Computed values

Formula  Case  Method  Remark  Result
gas-phase electron-impact dissociative ionization Si2H5Cl + e⁻ → H⁺ + SiH3SiHCl + 2e⁻  parent molecule: chlorodisilane  CCSD(T)//ωB97X-D3(BJ)  not checked against measurements  thermodynamic threshold energy at 0 K 17.37 eV
a single Ir adatom on Ir(111) with In in a quarter of its top layer  -  transition-state theory on RPBE with r²SCAN+rVV10's prefactor  not checked against measurements; the added element's arrangement is assumed  hopping rate per path in the easiest direction at 25 °C 0.00059 s⁻¹; hopping rate per path in the easiest direction at 100 °C 0.70 s⁻¹; hopping rate per path in the easiest direction at 250 °C 2300 s⁻¹; hopping rate per path in the easiest direction at 400 °C 200000 s⁻¹